When the initial uptake of MoCl5 after the inhibitor bis(dimethylamino)dimethylsilane (100 Pa; a layer with a one-molecule gap in each cell wherever it stays) on Cu2O(100) at a bridging OH coverage of 5.6 nm⁻² (a proxy for the native oxide on Cu) versus amorphous SiO2 at a surface OH coverage of 4.1 nm⁻² (precursor at 10 Pa) is calculated with transition-state theory on optB88-vdW//r²SCAN+rVV10 (no better than guessing on published processes) (remark: r2SCAN+rVV10 missed its lab check on sticking probabilities; first steps on ideal surfaces, not a film's selectivity; one patch of a glass that a learned potential made; the slab has a lower form; this approach missed its lab check on selectivity; uptake on oxidised Cu may be too high), the decimal log of the ratio of uptake rates on oxidized Cu and on SiO2 at 250 °C is 4.1.